Computed values

Compound, Symmetry, Case, Functional, Remark, Result
rhombohedral Ga₃AlP₂Sb₂, R3m, -, DFT-HSE06, -, density of states N(E) averaged over approximately E_F ± 0.4 eV 0.025 states/eV per atom
monoclinic V₉W(100) surface, P2₁/m, t_film = 14.0 Å, DFT-HSE06, -, computed bandgap 0.00 eV
tetragonal Zr₂Zn₃, P4/mbm, -, r²SCAN+D3(BJ)-ATM, -, volume per atom 17.6 A^3/atom
MgCd5STe5, P3m1, "neutral Cd vacancy (site 2 of 5), 36-atom cell", r²SCAN+D3(BJ)-ATM, -, computed largest energy gap near the Fermi level 1.163 eV; computed energy of the lowest unoccupied state relative to the highest occupied state 0.000 eV
tetragonal In₂Ga₂BAs₅(100) surface, I4̄m2, t_film = 5.9 Å, r²SCAN+D3(BJ), doubtful, vacuum work function 4.83 eV
zinc-blende SiGe, F4̄3m, "selenium on the germanium site (Se_Ge), 1/27 substitution", DFT-PBEsol, doubtful, ΔE_sub 1.07 eV
tetragonal Rh₂PdSn(100) surface, I4/mmm, t_film = 4.1 Å, DFT-PBEsol, -, vacuum work function 4.89 eV
D022 NbAl₃, -, "manganese on the niobium site (Mn_Nb), 1/9 substitution", DFT-r2SCAN, -, density of states N(E) averaged over approximately E_F ± 0.4 eV 0.171 states/eV per atom; spin polarisation near the Fermi level -1.41 %; total spin moment m_s of the cell 2.229 μB; largest on-site spin moment 2.955 μB
tetragonal MoCo₃Al₂, P4/mmm, -, BLYP, -, density of states N(E) averaged over approximately E_F ± 0.2 eV 0.487 states/eV per atom
tetragonal CuSnO₂, P4mm, -, r²SCAN+D3(BJ), -, density of states N(E) averaged over approximately E_F ± 0.4 eV 0.395 states/eV per atom
monoclinic ScVP₂O₈, C2/m, "neutral missing oxygen atom (Va_O) (site 3 of 3), 36-atom supercell", DFT-HSE06, -, computed largest energy gap near the Fermi level 3.115 eV; computed energy of the lowest unoccupied state relative to the highest occupied state 3.115 eV; total spin moment m_s of the cell 6 μB; largest on-site spin moment 1.633 μB
RuRhPt2Al4, P4mm, "neutral Pt vacancy (next to 8 Al, 5 Pt and 1 Ru), 32-atom cell, from the pure elements", DFT-PBEsol, -, defect formation enthalpy ΔH_f 1.82 eV